Computed values

When CsPbBr₃ in I4/mcm is calculated with WC (remark: doubtful: it includes the strain energy of another functional's geometry), the structural energy difference relative to the Pnma form is 2.87 meV/atom.
When CaCd in Fd-3m is calculated with TPSS (remark: doubtful: it includes the strain energy of another functional's geometry), the structural energy difference relative to the Pnma form is 74.16 meV/atom.
We ran MACE-MPA-0 (machine-learned potential) on FeAl in R3̄m (remark: not the ground state) and found that its structural energy difference relative to the Pnma form is 99.92 meV/atom.
We ran rev-vdW-DF2 on rock-salt HgO (remark: doubtful) and found that its structural energy difference relative to the Pnma form is 109.1 meV/atom.
We ran PET-OMat-S (machine-learned potential) on HfSe₂ in P6₃/mmc (remark: doubtful: it includes the strain energy of another functional's geometry) and found that its structural energy difference relative to the Pnma form is -74.66 meV/atom.
We ran LAK on PdGe in P63/mmc (remark: doubtful: it includes the strain energy of another functional's geometry) and found that its structural energy difference relative to the Pnma form is 102.5 meV/atom.
When IrGe in P63/mmc is calculated with SCAN (remark: doubtful: it includes the strain energy of another functional's geometry), the structural energy difference relative to the Pnma form is 55.93 meV/atom.
We ran LDA on LuFeSi in Cmcm (remark: doubtful: it includes the strain energy of another functional's geometry) and found that its structural energy difference relative to the Pnma form is 69.86 meV/atom.
We ran WC on ZrPdSi in P6₃mc (remark: doubtful: it includes the strain energy of another functional's geometry) and found that its structural energy difference relative to the Pnma form is 140.5 meV/atom.
When VS in Fm3̄m is calculated with r2SCAN (remark: not the ground state; doubtful), the structural energy difference relative to the Pnma form is -42.79 meV/atom.
When CO₂-III is calculated with LDA (remark: doubtful: it includes the strain energy of another functional's geometry), the structural energy difference relative to the Pnma form is -5.07 meV/atom.
We ran HSE03 on WN in P63mc (remark: doubtful: it includes the strain energy of another functional's geometry) and found that its structural energy difference relative to the Pnma form is 200.3 meV/atom.